Simulation summary

According to G0W0@ωB97X-D3(BJ)//ωB97X-D3(BJ), gaseous GaMe2(tBu) (name: (tert-butyl)dimethylgallium) (remark: not checked against measurements) has a binding energy of occupied level 14 (counted from the highest, with levels of like energy grouped) of 25.3 eV. At the PBE0-D3(BJ) on r2SCAN+rVV10 geometries level, the reaction Si-C + HCl → Si-Cl + H-C of one molecule with one Si-C bond in non-crystalline silicon oxycarbide containing 9 atom % C but no H (simulation cell Si₄₂C₁₀O₆₄) (mean over 3 typical bonds) (remark: barely checked against measurements; the glass is a bond-switching model; probably about 0.2 eV too low, to judge by coupled cluster on molecules) shows a transition-state energy (relative to the free gas and the empty glass) of 3.30 eV and an activation barrier (from the molecule's lowest state beside the bond) of 2.63 eV. At the DD-r2SCAN level, copper on the gallium site in zinc-blende gallium(III) antimonide in F4̄3m, #216 (net spin 1 μB at charge -1 and 0 μB at charge -2) (remark: depends on the cell's size; such values missed their lab check) shows a vertical emission energy if radiative (electron capture at charge -1) of 0.40 eV, a vertical photoionization energy (electron release from charge -2) of 0.46 eV, a vertical emission energy if radiative (hole capture at charge -2) of 0.25 eV and a vertical photoionization energy (hole release from charge -1) of 0.31 eV. According to r2SCAN+rVV10, molybdenum cluster (n = 2) on a bare IrO₂(110) substrate (lowest form found, unreacted with the surface) (remark: this method missed its lab check; may include a change of the surface itself; rests on an intact structure that is metastable against reacting with the surface; the thin slab distorts) has a binding energy per atom against isolated adatoms (positive if bound) of 0.38 eV, an energy to detach one atom as an isolated adatom of 0.75 eV, an energy per atom relative to the bulk metal of 0.54 eV and a binding energy per atom against free atoms (positive if bound) of 5.45 eV. At the r2SCAN meta-GGA level, diffusion of the pair of substitutional S and a vacancy on Si sites along the (103)[010] symmetric tilt grain boundary in C11b WSi2 (remark: not checked against measurements) shows a segregation energy from the same defect in bulk WSi2 (negative if bound) of -1.23 eV. According to LAK on r2SCAN geometries, an O atom (bonded to 3 Ga at 1.81 to 1.94 Å) in amorphous In-Ga-Zn oxide (In:Ga:Zn = 1:4:1) (defect-free, quenched sample 4) (remark: such values missed their lab check; a learned potential made the glass) has a quadrupole coupling C_Q of ¹⁷O of 6.24 MHz. According to LAK on r2SCAN geometries, a Zn atom (bonded to 4 O; 3.42 Å from the defect) at interstitial H (charge -1; as H on metal; nearest metals Ga at 1.5 Å, Zn at 2.8 Å, Zn at 2.9 Å, Ga at 3.1 Å and Ga at 3.2 Å) in amorphous gallium-zinc oxide (1:1 Ga:Zn) (remark: such values missed their lab check; a learned potential made the glass; usually not the lowest form at this charge; the sign means little, as η is near 1) has a quadrupole coupling C_Q of ⁶⁷Zn of 14.1 MHz. According to rev-vdW-DF2, Co(CO)₄ adsorbed on the Si-terminated CoSi₂(111) surface pre-covered by 8.1 Cl nm⁻² (1.12 nm² cell) (remark: the surface itself rearranges) has a longest Co-C bond length within the adsorbate of 1.81 Å and a C-O bond length within the adsorbate of 1.15 Å. At the r2SCAN with semicore states level, a Zn atom (bonded to 5 O at 1.96 to 2.35 Å) in amorphous indium-zinc oxide (1:2 In:Zn) (defect-free, quenched sample 4) (remark: such values missed their lab check; a learned potential made the glass; the sign means little, as η is near 1) shows a quadrupole coupling C_Q of ⁶⁷Zn of -17.1 MHz. At the rev-vdW-DF2 level, atomic Al adsorbed on Al/Co-terminated CoAl(110) precovered with 6.6 O per nm² (0.91 nm² cell) (remark: this method missed its lab check on clean surfaces) shows a formation energy (against Al(s)) of -0.93 eV and a change in adsorption energy from the clean surface (positive if weaker) of -0.37 eV. According to r2SCAN meta-GGA, Mg diffusion along the coincidence interface of Rh(111) with Si-terminated 3C-SiC(111) (matched at 4:3 surface cells, rotated by 30°, SiC strained by 0.7% and 0.7%) (remark: this method missed its lab check; an idealized interface) has an energy of the substitutional Mg above the most stable state of Mg there of 0.00 eV and an energy of the pair of substitutional Mg and a vacancy on Rh sites above the most stable state of Mg there of 1.37 eV. According to r2SCAN molecular dynamics, one impact of a neutral 50 eV Ar atom on (0001) face of β-Si₃N₄ carrying 6.0 NH₂ and 6.0 NH groups per nm², with 2.7 HCl per nm² added (incident along the normal, on a line that passes 1.67 Å from Cl 1.9 Å above the top and 1.51 Å from H 0.5 Å above the top, slab at 0 K) (remark: one trajectory, not a mean) has a greatest depth of the Ar (below the host's highest atom, negative above it) of 2.66 Å, a closest approach of the projectile to any Cl atom of 1.93 Å, a closest approach of the projectile to any H atom of 1.43 Å, a closest approach of the projectile to any N atom of 1.78 Å, a closest approach of the projectile to any Si atom of 1.83 Å and a greatest recoil energy of any of the slab's Si atoms of 2.29 eV. At the PBE0-D3(BJ)//ωB97X-D3(BJ) level, the gas-phase dissociative electron attachment e⁻ + Mn(CF3)(CO)5 → Mn(CO)5⁻ + CF3 (remark: not checked against measurements; the double hybrid and the other functionals disagree) shows a thermochemical threshold energy at 0 K of -0.33 eV. At the r2SCAN meta-GGA level, an isolated [001] wire in vacuum, 0.49 nm in diameter, of ditantalum silicide in I4/mcm, #140 (6 atoms per repeat, as Ta4Si2, 300 K, current along the wire) (remark: not checked against measurements; magnetic here, unlike the bulk, perhaps spuriously; another spin state competes) shows a ballistic conductance (Fermi level shifted by -0.2 eV) of 1.52 G₀, a ballistic conductance (Fermi level shifted by -0.1 eV) of 0.834 G₀, a ballistic conductance (Fermi level shifted by +0.1 eV) of 0.925 G₀ and a ballistic conductance (Fermi level shifted by +0.2 eV) of 1.11 G₀. According to ωB97M-V/SMD//B3LYP-D4, the transition state for acid hydrolysis of the Al-N bond of AlCl₂(H₂O)-NHAl(OH)₂(H₂O) (an AlN cluster model) by H₃O⁺ in water (3 further explicit waters, etchant at 1 mol/L, hydrolysis; at this point: Al-N breaks) has a Al-N Wiberg bond order (bond to the leaving group) of 0.07, an intrinsic atomic orbital charge on the central Al of 1.23 e and an intrinsic atomic orbital charge on the leaving N of -1.10 e. According to ωB97X-D3(BJ), Ir(Me-amd)(CO)₂(g) + H(g) → Ir(CH₃NC(CH₃)NCH₂)(CO)₂(g) + H₂(g) (Me-amd: N,N'-dimethylacetamidinate) has a Hirshfeld charge on the Ir in the first product of 0.03 e, a H-H distance (new bond in the second product) of 0.76 Å and a H-H Mayer bond order (new bond in the second product) of 1.00. At the HSE06 on r2SCAN+rVV10 geometries level, polar orthorhombic (Pca21) Hf0.5Zr0.5O2 ((101) film at -3% biaxial strain, one quasi-random Hf16Zr16O64 cell, lowest unconstrained path found for polarization reversal in 32 formula units) (remark: not checked against measurements; the path passes a structure below both polar states; its saddle is one of uniform reversal) shows a switching barrier of 8.8 meV per formula unit. According to HSE06 on r2SCAN+rVV10 geometries, polar orthorhombic (Pca21) HfO2 with Lu on 6.25% of the cation sites and compensating vacancies on 1.56% of the O sites ((001) film at -2% biaxial strain, one quasi-random Hf30Lu2O63 cell, lowest unconstrained path found for polarization reversal in 32 formula units) has a theoretical band gap (at the transition state) of 5.12 eV. According to HSE06 ΔSCF on r2SCAN+rVV10 geometries, a C atom (bonded to 3 H and C; 2.3 Å above the adsorbate-free surface's top heavy atom; one of 3 alike) of intact adsorbed Hf(NEtMe)4 on In₂O₃(111) (bixbyite, clean surface) (coverage 0.56 per nm²) (remark: its lab check passed, but had no case like this) has a core-level C 1s binding energy (from the vacuum level of the adsorbate-free surface, calibrated to one measured line) of 289.88 eV. According to HSE06 on r2SCAN geometries, an In atom (bonded to 4 O; 3.74 Å from the defect) at two interstitial H from a split H2 (charge 0; as one H on metal and a hydroxyl; the metals nearest to either H are Zn at 1.9 Å, In at 1.9 Å, Ga at 2.4 Å, In at 2.5 Å and Zn at 3.2 Å) in underdense amorphous InGaZnO₄ of density 4.75 g/cm³ (remark: such values missed their lab check, which had only other elements; a learned potential made the glass) has a quadrupole coupling C_Q of ¹¹⁵In of 363 MHz. At the PBEsol ΔSCF on r2SCAN+rVV10 geometries level, an N atom (in C2H8N, which has no bond to the surface; bonded to 2 H and 2 C; donating 2 H bonds to S) of reacted HNMe2 (turned into C2H8N (with H from the slab, with no bond to the surface)) on zinc-blende ZnS(110) with as many H₂S as top-layer Zn, one in three dissociated to SH and H (coverage 0.82 per nm²) (remark: its lab check passed, but had no case like this; the surface is metastable, as it has a lower form; other products may be lower) shows a core-level N 1s binding energy (from the vacuum level of the adsorbate-free surface, calibrated to one measured line) of 406.67 eV. According to transition-state theory on r2SCAN+rVV10, one He atom in vitreous Hf₂Si₂O₅N₂ (at one cell's bottleneck, in a ring of 2 Hf, 2 Si, 2 N and 2 O atoms, centred 1.84 Å from the nearest atom of the undisturbed glass, closest contact He to O 2.06 Å) (remark: not checked against measurements; a learned potential made the glass; uncertain by an order of magnitude or more; a real film may be far more permeable) has a log10 of the permeability in mol/(m s Pa) (that cell's, dilute gas, 25 °C) of -41.9, a log10 of the permeability in mol/(m s Pa) (that cell's, dilute gas, 200 °C) of -31.3, a log10 of the permeability in mol/(m s Pa) (that cell's, dilute gas, 400 °C) of -26.0 and a log10 of the permeability in mol/(m s Pa) (that cell's, dilute gas, 900 °C) of -20.6. According to rev-vdW-DF2, RhCl(PF3) adsorbed on Rh(100) has a shortest bond from adsorbate Rh to surface Rh of 2.60 Å, a shortest bond from adsorbate Cl to surface Rh of 2.36 Å, a Rh-Cl bond length within the adsorbate of 2.36 Å, a Rh-P bond length within the adsorbate of 2.16 Å and a F-P bond length within the adsorbate of 1.58 Å. According to r2SCAN meta-GGA, P on Ge's site next to a vacancy of Si in zinc-blende SiGe in F-43m (an ordered alloy, net spin 1 μB at charge 0 and 2 μB at charge -1) (remark: the spin is unsure) has a mass-weighted displacement ΔQ between the charge states (0/-1) of 3.06 amu^½ Å and a largest displacement of an atom between the charge states (0/-1) of 0.19 Å.